Simulation summary

HSE06 on r2SCAN geometries gives an O atom (bonded to 1 Ga and 3 Zn at 1.85 to 2.12 Å) in a-InGaZnO₄ (cooling rate 3 K/ps) (quenched, defect-free, sample ID 5) (remark: such values missed their lab check; a learned potential made the glass) a ¹⁷O quadrupolar coupling constant C_Q of -3.65 MHz.